PBEsol ΔSCF on r²SCAN+rVV10 geometries predicts that a surface Hf atom (bonded to 6 O, and to C of the adsorbate; 1.3 Å below the adsorbate-free surface's top heavy atom) beside intact adsorbed hexafluorobutadiene on clean monoclinic HfO2(-111) surface (coverage 0.76 per nm²) (remark: its lab check passed, but had no case like this; its calibration, in a metal, may not carry over; at best metastable, as a reacted form is lower; less sure for a transition metal in a compound) has a Hf 4f7/2 binding energy (referenced to the vacuum level of the adsorbate-free surface, calibrated to one measured line) of 20.92 eV.